Within PBEsol, MAX-phase GaCr2N is found to have a theoretical band gap Eg of 0.00 eV. Within r2SCAN, hexagonal Al3ScC3 (P6_3/mmc) is found to have a theoretical band gap Eg of 0.29 eV. Within r2SCAN, tetragonal Ga4Ir2Li (P4/mmm) is found to have a theoretical band gap Eg of 0.00 eV. Within HSE06, triclinic Mg5CaTe2O12 (P1) is found to have a theoretical band gap Eg of 4.96 eV. orthorhombic Ac2O2Se (Amm2) was studied in PBE, where its theoretical band gap Eg equals 2.30 eV. double perovskite TaHoSr2O6 was studied in HSE06 (remark: 4f levels left out), where its theoretical band gap Eg equals 5.51 eV. tetragonal HfBeCs2O4 (I-4) was studied in r2SCAN, where its theoretical band gap Eg equals 4.80 eV. rhombohedral YSb3F12 (R3m) was studied in HSE06, where its theoretical band gap Eg equals 6.54 eV. Within HSE06, inverse spinel Fe2CoO4 (Imma) is found to have a theoretical band gap Eg of 2.05 eV. Within an optimally tuned hybrid, α-MgH2 (P4_2/mnm) is found to have a theoretical band gap Eg of 6.31 eV. monoclinic AuKSe2 (P2/m) was studied in HSE06, where its theoretical band gap Eg equals 0.54 eV. monoclinic YP5 (P2_1/m) was studied in HSE06, where its theoretical band gap Eg equals 0.70 eV. orthorhombic Nb2LiSe4 (Pnnm) was studied in r²SCAN+rVV10, where its theoretical band gap Eg equals 0.00 eV. Within HSE06, BaCaSb (Pnma) is found to have a theoretical band gap Eg of 0.00 eV. Within HSE06, orthorhombic Li2SiAs2 (Pna2_1) is found to have a theoretical band gap Eg of 1.80 eV. Within r2SCAN, orthorhombic Au4LaSi2 (Cmmm) is found to have a theoretical band gap Eg of 0.00 eV. Within HSE06, cubic TaAlEu2O6 (Fm-3m) is found to have a theoretical band gap Eg of 2.12 eV. trigonal PbSr2F6 (P-3m1) was studied in G0W0 with spin-orbit coupling, where its theoretical band gap Eg equals 7.33 eV. cubic Pa4BiTe3 (Im-3m) (ISPIN = 1) was studied in r2SCAN, where its theoretical band gap Eg equals 0.00 eV. Within r2SCAN, orthorhombic ScBC (Cmcm) is found to have a theoretical band gap Eg of 0.00 eV. triclinic Fe2OF3 (P-1) was studied in r²SCAN+U, where its theoretical band gap Eg equals 1.14 eV. monoclinic Li3Cs2I5 (C2/m) was studied in HSE06, where its theoretical band gap Eg equals 4.96 eV. orthorhombic InTlBr2 (Pmmn) was studied in r²SCAN+rVV10, where its theoretical band gap Eg equals 1.91 eV. Mg3GeS4 (Cmmm) was studied in HSE06, where its theoretical band gap Eg equals 2.27 eV.